Computed values

Formula	Symmetry	Method	Theoretical density [g/cc]	Energy above the convex hull of competing phases [meV per atom]	Cohesive energy [eV atom⁻¹]	Fermi-level density of states [per eV per atom]
ordered In0.5Ga1.5Se3	#164	r2SCAN+rVV10	5.59	168	3.32	0.37